Calculated properties

Task: estimate the HSE06 at r2SCAN's lattice result for the B_{Ga}–Vac_{Ga} complex in wurtzite GaN in #186 (charge -2, C1 symmetry) (remark: the defect has a further local mode, which wasn't calculated).
Answer: mean separation of the defect's boron atom from 2 neighbouring nitrogen atoms 1.621 Å